Computed values

Crystal & System & Functional & Mean distance from Si to 3 N neighbours (for the defect's Si) [Å] \\
\hline
2H-AlN & pair made of a Si-for-Al substitution and an Y-for-Al substitution, charge 0, C1 symmetry & RPBE at r2SCAN's lattice & 1.797 \\